- Y2CuS4 (P21/c): r2SCAN shifted to the HSE06 gap index of refraction at 589 nm for light polarized perpendicular to the ab-plane 2.89, nb(589 nm) 2.99, a-axis refractive index at 589 nm 3.00
- scandium chromium carbide Sc2Cr2C3 (C2/m): r²SCAN calculated Eg 0.00 eV
- Nb-V compound NbV2 (P63/mmc): r²SCAN atomic volume 15.1 Å³ per atom
- thallium silver mercury sulfide TlAgHgS2 (C2/m): r2SCAN+rVV10 closest Hg–S contact distance 2.45 Å, closest Ag–S contact distance 2.47 Å, closest Tl–S contact distance 3.02 Å